a Si dangling bond (backed by three Si) near the interface of HfSiO4 on Si(001), 0.6 Å into the Si from interface 1, the upper (001) face of Si against HfSiO4, total charge +1, reaction: Si-H → bare Si + H in a nearby bond; DFT-r2SCAN (remark: one path at one site in one model; the same calculation in HSE06 missed its lab check); saddle-point energy relative to the isolated neutral passivated site and a hole at the top of the Si valence band: 2.30 eV; final-state energy relative to the neutral passivated site and a hole at the Si valence-band maximum: 1.42 eV
Si dangling-bond defect of the Si_2O≡Si type near the interface of HfO2 on Si(001), 0.4 Å into the Si from interface 1, the upper (001) face of Si against HfO2, total charge +1, reaction: Si-H → bare Si + H in a nearby bond; DFT-r2SCAN (remark: one path at one site in one model; the same calculation in HSE06 missed its lab check); saddle-point energy relative to the isolated neutral passivated site and a hole at the top of the Si valence band: 2.63 eV; final-state energy relative to the neutral passivated site and a hole at the Si valence-band maximum: 1.78 eV